Simulation summary

Ho2NiPt6 in R-3m, No. 166 by r2SCAN -> V/N 17.4 A^3/atom
Ba2MgRhSn2 in P4/nmm by r2SCAN -> V/N 31.1 A^3/atom